Bi₂S₃, freestanding sheet, -1% equibiaxial in-plane strain; HSE; ionization potential 6.40 eV
MoTe₂, freestanding sheet, +3% in-plane uniaxial strain perpendicular to the shortest lattice vector; LDA; ionization potential 5.17 eV
GeSe, freestanding sheet, uniaxial ε = +2.4% along the shortest lattice translation; WC; ionization potential 4.46 eV
MoSeTe, freestanding sheet; HSE; ionization potential 5.36 eV